Calculated properties

r²SCAN+rVV10 run on MnRh3Zn4 (P4/mmm), neutral Mn vacancy, 32-atom cell finished: density of states within about 0.4 eV of the Fermi energy = 0.471 states/eV per atom, spin polarization ratio near the Fermi energy = -4.89 %, total magnetization of the cell = 11.36 μ_B, largest local spin magnetic moment μ_spin = 3.902 μ_B
HISS run on Ge1 La6 Se5 (C2/m, #12), (010) face, 6.4 Å slab (remark: doubtful: it includes the strain energy of another functional's geometry) finished: surface energy σ = 0.84 J/m2
hybrid DFT (HSE06) run on In1 Zr5 (Cmmm, #65) finished: density of states within about 0.2 eV of the Fermi energy = 0.940 states/eV per atom
hybrid DFT (HSE06) run on Zr2TiNb2N5 (I4mm), O substituting for N (next to 2 Nb and 4 Zr), 1 in 25 finished: density of states within about 0.4 eV of the Fermi energy = 0.259 states/eV per atom
MACE-MPA-0 (machine-learned potential) run on Ca2 Hg1 O3 (Immm, #71) finished: cell volume per atom = 14.4 Å³/atom
WC run on Au4 Ti1 (C2/m, #12), In dopant on an Au site (InAu), sublattice concentration 1/24 (remark: doubtful: it includes the strain energy of another functional's geometry) finished: substitutional energy = 0.65 eV
rev-vdW-DF2 run on Na2 Pt1 S2 (Immm, #71), (010) face, 6.6 Å slab finished: theoretical smallest valence-to-conduction band gap at the same k-point = 1.721 eV
r²SCAN+D4 run on KAg2SbSe4 (I-42m) (remark: doubtful: it includes the strain energy of another functional's geometry) finished: ΔHf = -0.43 eV/atom
DFT-LDA run on S6 Ti1 V5 (P-31m, #162) (remark: doubtful: it includes the strain energy of another functional's geometry) finished: ΔHf = -1.29 eV/atom
PBEsol+D3 run on In3GaSe4 (Pm), sheet, 2 layers (remark: doubtful) finished: valence band maximum below the vacuum level = 5.72 eV
PBEsol+DMFT run on Fe2 O1 Se2 Sr1 (Pmmn, #59), Ca dopant on a Sr site (CaSr), sublattice concentration 1/4 (remark: not the ground state) finished: largest lasting magnetic moment of any d shell in the paramagnetic regime = 3.791 μ_B, instantaneous d-shell moment (maximum over sites) = 3.825 μ_B
hybrid DFT (HSE06) run on Au9 Sn1 (C2/m, #12), (010) face, 8.3 Å slab finished: theoretical band gap = 0.00 eV